α-NaFeO2-type SrHfN2 by r²SCAN => principal EFG component Vzz at N 0.00 10²¹ V/m², N quadrupolar asymmetry parameter ηQ 0.00, magnitude of e²qQ/h for ¹⁴N 0.000 MHz
barium indium nitride Ba3InN (space group #12) by r²SCAN => principal EFG component Vzz at N -0.94 10²¹ V/m², N quadrupolar asymmetry parameter ηQ 0.02, highest ¹⁴N NQR frequency 0.449 MHz
magnesium zirconium nitride MgZrN2 (space group #141) by r²SCAN => principal EFG component Vzz at N 1.05 10²¹ V/m², N quadrupolar asymmetry parameter ηQ 0.79, highest ¹⁴N NQR frequency 0.493 MHz